First-principles data

Ga2AlP2As (space group No. 44) was studied in PBE+D3(BJ), where its hole effective mass (harmonic mean over directions) equals 0.224 mₑ.